Task: estimate the DFT-r2SCAN result for Ga substituting for Si at the C-core basal-plane 30° Shockley partial in hexagonal SiC in No. 186 (4H polytype, Burgers vector 1/3⟨1-100⟩, line along ⟨11-20⟩, glide plane (0001), core structure: glide set, with its core atoms paired along the line, one defect per 12.3 Å of line).
Answer: d_min(Ga–X) in bulk, X = any neighboring atom, charge state -1 2 angstrom and Löwdin partial charge of Ga in the bulk for the -1 charge state 0.53 e

Task: estimate the DFT-r2SCAN result for Ga_Si at the 90° Shockley partial in cubic Si in No. 227 (Burgers vector 1/6⟨112⟩, line along ⟨110⟩, glide plane (111), core structure: glide set, with the double-period reconstruction, one defect per 15.4 Å of line).
Answer: dNN(Ga) at the dislocation core, q = -1 2.4 angstrom, Löwdin charge on Ga at the dislocation core in charge state -1 -0.24 e, core-centre distance of the minimum-energy site, charge -1 4.2 angstrom and excess Voronoi volume of its most stable site in the clean dislocation core, for charge state -1 6.6 %